Calculated properties

[r2SCAN+rVV10] LaF3 (0001) surface, ligand transfer F* + HBr → Br* + HF, which hands Br to a top La atom (originally bonded to 9 F), periodic surface cell, 1.33 nm² in area: Bader charge of the reacting La atom at the transition state = 2.40 e, Bader charge of the reacting F atom at the transition state = -0.77 e, Bader charge of the reacting H atom at the transition state = 0.61 e, Bader charge of the reacting Br atom at the transition state = -0.64 e